Calculated properties

At the PBEsol ΔSCF on r²SCAN+rVV10 geometries level, a C atom (in C2H5S; bonded to 2 H, C and S) of reacted EtSH (split into C2H5S (on Si) and H (on O)) on dried non-crystalline SiO$_{2}$ with strained, surface-exposed Si and free OH at an areal density of 1.4 nm⁻² (coverage 0.69 per nm²) (remark: its lab check passed, but had no case like this; one small patch, and a learned potential made the glass; the surface is metastable, as it has a lower form; other products may be lower) shows a BE(C 1s) relative to E$_{vac}$ of the surface prior to adsorption (single-line experimental calibration) of 290.87 eV.
At the scalar-relativistic CCSD(T) level, the He + I system (two neutral atoms in free space) (lowest electronic state found, relative to the separate atoms) (remark: not checked against measurements) shows an E$_{int}$ at R = 1.4 Å of 6.477 eV, an E$_{int}$ at R = 1.5 Å of 4.704 eV, an E$_{int}$ at R = 1.6 Å of 3.431 eV, an E$_{int}$ at R = 1.8 Å of 1.824 eV, an E$_{int}$ at R = 2 Å of 0.957 eV and an E$_{int}$ at R = 2.2 Å of 0.490 eV.